formula & symmetry & case & functional & remark & substitutional energy [eV] \\
\hline
ferroelectric lithium metatantalate & - & Ru at the Li position ($\mathrm{Ru_{Li}}$), site fraction 1/8 & HSE & doubtful: it includes the strain energy of another functional's geometry & 5.54 \\
monoclinic YBiO$_3$ & C2/c, No. 15 & Sn at the Bi position ($\mathrm{Sn_{Bi}}$), site fraction 1/8 & r2SCAN+D3(BJ) & - & 0.38 \\
NiAs-type magnesium telluride & P6$_3$/mmc, No. 194 & Re at the Mg position ($\mathrm{Re_{Mg}}$), site fraction 1/18 & r²SCAN & - & 4.84 \\
KNa2SbCl6 & R3 & Cd substituting for Na (site 1 of 2), 1 in 8 & r²SCAN & doubtful: it includes the strain energy of another functional's geometry & 3.56 \\